compound  space group  case  theory  remark  result
cubic SrTiO3  Pm-3m  interstitial N  DFT-r2SCAN  this charge state isn't settled  Bader charge of the N atom in charge state +3 0.42 e; Bader charge of the N atom in charge state +2 0.13 e; Bader charge of the N atom in charge state 0 -0.47 e; Bader charge of the N atom in charge state -1 -0.82 e
Pb2ZrTiO6  R3m  interstitial N  DFT-r2SCAN  -  Bader charge of the N atom in charge state +3 0.40 e; Bader charge of the N atom in charge state 0 -0.52 e; Bader charge of the N atom in charge state -1 -0.85 e